Computed values

We ran CCSD(T) on pairs of molecules (with Hartree-Fock, MP2 and D4 for the rest) on SeOF2 (#29) and found that its lattice energy by CCSD(T) is 67.4 kJ/mol.